Calculated properties

crystal & system & theory & work function φ [eV] \\
\hline
CoBa$_{2}$N$_{2}$ & (001) surface slab, roughly 13 angstroms thick, using the ordered phase's crystallographic axes, outermost nitrogen atoms replaced by phosphorus & PBEsol+SOC & 1.49 \\